Computed values

| compound | symmetry | system | functional | remark | result |
|---|---|---|---|---|---|
| gaseous AlMe2(Me-amd) | - | name: (N,N'-dimethylacetamidinato)dimethylaluminium | binary-encounter-Bethe (BEB) theory on G0W0 levels//ωB97X-D3(BJ) | not checked against measurements | electron kinetic energy at the ionisation cross-section peak (E<sub>peak</sub>) 71 eV |
| isolated neutral Lu–Re atom pair | - | lowest electronic state found, relative to the separate atoms | scalar-relativistic Hartree-Fock | not checked against measurements | interaction potential at an internuclear distance of 0.9 Å 440.9 eV; interaction potential at an internuclear distance of 1 Å 262.2 eV |
| amorphous In-Ga-Zn-O (In:Ga:Zn = 1:4:1) | - | Ga atom (bonded to 5 O at 1.88 to 2.11 Å), defect-free, quenched sample 7 | LAK on r2SCAN geometries | such values missed their lab check; a learned potential made the glass | ⁷¹Ga quadrupole coupling constant (C_Q) -7.7 MHz |
| polar orthorhombic HfO<sub>2</sub> (space group 29) with cation-site Sc at 12.5% and compensating O vacancies on 3.12% of the O sublattice | - | (111) film at -2% biaxial strain, one quasi-random Hf28Sc4O62 cell, lowest unconstrained path found for polarization reversal in 32 formula units | DFT-LDA | not checked against measurements | ferroelectric switching barrier 22.3 meV per formula unit |
| Al–CH<sub>3</sub> scission step Al[MeC(NMe)2](CH<sub>3</sub>)* → Al[MeC(NMe)2]* + CH<sub>3</sub>* on RuAl(110) (Al/Ru-terminated) | - | Me-amd: N,N'-dimethylacetamidinate | harmonic transition-state theory on rev-vdW-DF2 | this method missed its lab check on barriers | log10 of the forward rate constant in s⁻¹ at 200 °C 11.8; log10 of the forward rate constant in s⁻¹ at 300 °C 11.9; log10 of the forward rate constant in s⁻¹ at 400 °C 12.1; log10 of the reverse rate constant in s⁻¹ at 300 °C, per site at unit coverages 11.4 |
| adsorbate-free Mo(110) | - | W atom (bonded to O and 4 Cl, and to 4 Mo of the surface) of intact adsorbed WOCl4, coverage 0.89 per nm² | r2SCAN ΔSCF on r2SCAN+rVV10 geometries | its lab check passed, but had no case like this; partly dissociated, with a bond stretched by over 18%; its calibration, in a metal, may not carry over; at best metastable, as a reacted form is lower; less sure for a transition metal in a compound | E<sub>B</sub>(W 4f7/2) (E<sub>F</sub> = 0, calibrated to one experimental line) 31.77 eV |
| nickel disilicide | No. 225 | calcium incorporated on the silicon sublattice (Ca<sub>Si</sub>) | r²SCAN | - | Bader charge on Ca 1.19 e; local magnetic moment on Ca 0 Bohr magnetons; relaxation volume 13.0 Å³; shortest Ca-Ni interatomic distance 2.52 angstrom; shortest Ca-Si interatomic distance 2.78 angstrom |
| Janus monolayer Si<sub>2</sub>SSe of SnS type with Si–S in the top sublayer and Si–Se in the bottom sublayer | - | relaxed from a polar start | r2SCAN+rVV10 | not checked against measurements; another form is lower than the polar one | Si–S bond length for Si in 5-fold coordination 2.32 angstrom; shortest Si–Se bond length for 5-coordinate Si 2.41 angstrom; longest Si-Se distance for 5-coordinate Si 3.56 angstrom; Si–S bond length for Si in 3-fold coordination 2.31 angstrom; Si–Se bond length for Si in 3-fold coordination 2.48 angstrom |
| InMe3 adsorbed on β-Si3N4(10-10) with 4.5 NH2 and 4.5 NH per nm² | - | coverage 0.76 per nm², intact | ωB97M-V//r2SCAN+rVV10 | not checked against measurements | adsorption energy E<sub>ads</sub> (negative = exothermic) -1.31 eV |
| amorphous In-Zn mixed oxide with a molar In-to-Zn ratio of 1:2 | - | Zn atom (bonded to 3 O; 3.99 Å from the defect) at an O vacancy with one H 2.6 Å away (charge -1; as H on metal; the missing O was bonded to 2 In and 1 Zn; the metals nearest to the vacant site are Zn at 1.7 Å, In at 1.7 Å, In at 1.9 Å, In at 3.2 Å and Zn at 3.7 Å) | LAK on r2SCAN geometries | such values missed their lab check; a learned potential made the glass; metals trap two of the electrons, and in HSE06 such forms are almost never as stable as charge +1 | QCC C_Q for Zn-67 49.8 MHz |
| COH(ads) → CO(ads) + H(ads) on Al-terminated D023-ZrAl<sub>3</sub>(110) | - | - | harmonic transition-state theory on RPBE//rev-vdW-DF2 | - | log10 of the forward rate constant in s⁻¹ at 200 °C 9.0; log10 of the forward rate constant in s⁻¹ at 300 °C 9.7; log10 of the forward rate constant in s⁻¹ at 400 °C 10.3; log10 of the reverse rate constant in s⁻¹ at 300 °C, per site at unit coverages -2.5 |
| Si0.5Ge0.5(100)-(2×1), with one H on each dimer atom | - | band of the bend of GeH bonded to three Si (2 modes per cell) at the reacting site after the step Si-H* + Hf(NEtMe)4 → Si-Hf(NEtMe)3* + HNEtMe, 1.2 nm² cell | r2SCAN+rVV10 | one random arrangement of the alloy; the product may have lower forms | minimum harmonic wavenumber among the band's modes 570 cm^-1; harmonic wavenumber of the highest mode in the band 598 cm^-1 |